Computed values

Within HSE, a complex of a substitutional Ge dopant and a substitutional Zn dopant in c-elemental silicon (charge 0, spin 1, about Cs symmetry, nucleus: Si with 1 Zn at 2.33 Å and 3 Si at 2.34 Å, 3.98 Å from the atom with the most spin) (remark: the ground state is unsure; rough, as it's sensitive to the k-mesh; the isotropic part lacks core polarization) is found to have a smallest-magnitude principal value of the ²⁹Si hyperfine tensor of 9.85 MHz, a median-magnitude eigenvalue of A(²⁹Si) of 9.87 MHz and a ²⁹Si A-tensor eigenvalue of greatest magnitude of 11.9 MHz.